Computed values

When orthorhombic BaSrMnS3 (Pnma) is calculated with r²SCAN+rVV10, the modulus of rigidity is 26.9 GPa, the E is 68.1 GPa, the lateral contraction ratio ν is 0.27, the theoretical density is 4.12 g/cc, the inverse volume compressibility is 47.0 GPa and the universal elastic anisotropy (A_U) is 0.76.
We ran r2SCAN on monoclinic La2YRhO6 (P2_1/c) and found that its modulus of rigidity is 62.2 GPa, its E is 166 GPa, its lateral contraction ratio ν is 0.34, its theoretical density is 6.82 g/cc, its inverse volume compressibility is 169 GPa and its universal elastic anisotropy (A_U) is 0.69.